Computed values

formula & symmetry & case & method & remark & result \\
\hline
amorphous phase of In-Ga-Zn-O with 1:1:4 cation stoichiometry & - & O atom (bonded to 1 In, 1 Ga and 2 Zn; 2.93 Å from the defect) at an O vacancy holding one H (charge +1; as H on metal; the missing O was bonded to 1 In and 2 Zn; nearest metals Zn at 1.8 Å, In at 2.0 Å, Zn at 3.0 Å, Zn at 3.1 Å and Ga at 3.1 Å) & r2SCAN & such values missed their lab check; a learned potential made the glass; the sign means little, as η is near 1 & ¹⁷O quadrupolar coupling constant C_Q -3.33 MHz; asymmetry parameter of the nuclear quadrupole interaction 0.95 \\
NiSi(010) (clean surface, Pnma indexing, b = shortest axis) & - & C atom (bonded to H, N and C) of intact adsorbed pyridine, adsorbed at an areal density of 0.89/nm² & r²SCAN ΔSCF on r²SCAN+rVV10 geometries & its lab check passed, but had no case like this; the thin slab distorts; the surface is metastable, as it has a lower form & BE(C 1s) relative to the Fermi edge with single-line experimental calibration 285.06 eV \\
clean Si(100)-p(2×2) with buckled dimers & - & C atom (in CH3; bonded to 3 H, and to Si of the surface) of reacted AlMe2Cl (split into CH3AlCl (on Si) and CH3 (on Si)), adsorbed at an areal density of 0.85/nm² & r²SCAN on r²SCAN+rVV10 geometries & other products may be lower & C Bader charge (ground state) -0.68 e; Bader atomic charge q(C) in the core-hole final state, hole charge counted -1.39 e; Bader electrons gained by the adsorbate upon core-hole creation (overestimates the charge transfer) 0.27 \\
encounter complex for gas-phase conversion of InCl$_3$ and Al(C$_2$H$_5$)$_3$ into In(C$_2$H$_5$)Cl$_2$ and Al(C$_2$H$_5$)$_2$Cl by ligand exchange & - & spin singlet & ωB97X-D3(BJ) & - & In–Cl distance (bond broken in the reaction) 2.35 Å; In-Cl Mayer bond order (bond broken by the reaction) 0.78; Al–C distance (bond broken in the reaction) 1.99 Å; Al-C Mayer bond order (bond broken by the reaction) 0.95; In-C bond distance (bond that forms during the reaction) 3.60 Å; Mayer bond order of the In–C bond formed in the reaction 0.00 \\
CuAu-ordered Ga$_{0.5}$Al$_{0.5}$As & P$\bar{4}$m2 & $\mathrm{H_{As}}$ defect, atomically ordered alloy & DD-RSH-CAM & a further charge may be stable & highest stable charge state 2 e; lower end of the stable charge-state range -2 e \\
Si-O bond breaking by aqueous HF etchant in a Si(OH)$_3$-OB(OH)$_2$ cluster model of BSG (borosilicate glass) & - & plus 3 explicit H2O, etchant conc. 1 M, proceeding associatively & PBE0-D3(BJ)/SMD//B3LYP-D4 & this method missed its lab check & reactant-complex free energy at 25 °C, referenced to the free reactants 7.0 kJ mol⁻¹; Gibbs free energy change at 25 °C from the separated reactants to transition state 1 (Si-F bond-forming step) 61.0 kJ mol⁻¹; Gibbs free energy at 25 °C of adduct intermediate Int1 referenced to the infinitely separated reactants 29.2 kJ mol⁻¹; relative free energy at 25 °C of the adduct formed as the second intermediate, with the sum of the isolated reactants set to zero 33.9 kJ mol⁻¹; ΔG$_{PC}$ relative to isolated reactants (T = 25 °C) -5.9 kJ mol⁻¹ \\
amorphous phase of In-Ga-Zn-O with 2:1:2 cation stoichiometry & - & O atom (bonded to 3 In and 1 Zn at 1.95 to 2.26 Å), defect-free, melt-quenched sample 2 & r2SCAN & such values missed their lab check; a learned potential made the glass & ¹⁷O quadrupolar coupling constant C_Q 1.97 MHz; asymmetry parameter of the nuclear quadrupole interaction 0.63 \\
WO$_3$ (tungsten trioxide) & P2$_1$/c & $\mathrm{K_{i}}$ defect, chemical potentials referenced to the elemental phases & rev-vdW-DF2 with HSE06 band edges & a lower state may be missing; not checked against measurements & defect formation energy at mid-gap -3.12 eV; stable charge state q at midgap E$_F$ 1 e \\
H$_2$O + SiH$_2$(OH)(GeH$_3$) → SiH$_2$(OH)$_2$ + GeH$_4$ (in water) & - & 1 molar in pure water, molecules treated as undissociated, explicit solvent omitted & ωB97M-V/C-PCM//B3LYP-D4 & checked against only a few measurements & free energy of reaction ΔG$_r$ (T = 25 °C) -106.4 kJ mol⁻¹ \\
KTaO$_3$ (perovskite) & - & (001) film at +1% biaxial strain, space group Amm2 & r²SCAN+rVV10 & not checked against measurements & total-energy difference (strained minus stress-free cell) 17.8 meV per formula unit; avg. in-plane stress (tensile +, compressive −) 4.0 GPa \\
the gas-phase dissociative electron attachment e⁻ + B(NMe2) → B + NMe2⁻ & - & - & r²SCAN-D4//ωB97X-D3(BJ) & not checked against measurements & thermochemical threshold at 0 K 4.57 eV \\
gas-phase dissociative ionization e⁻ + InMe2Br → InMeBr + CH3⁺ + 2 e⁻ & - & - & r²SCAN-D4//ωB97X-D3(BJ) & not checked against measurements & thermochemical threshold at 0 K 12.51 eV \\